According to LAK, CdSnBr6 [P-3] (remark: doubtful: it includes the strain energy of another functional's geometry) has a ΔE relative to the R-3 configuration of 12.88 meV/atom. According to WC, CdHfF6 [P-3] (remark: doubtful: it includes the strain energy of another functional's geometry) has a ΔE relative to the R-3 configuration of 147.4 meV/atom. According to GAM, CoIrF6 [P-3] (remark: doubtful: it includes the strain energy of another functional's geometry) has a ΔE relative to the R-3 configuration of 97.10 meV/atom.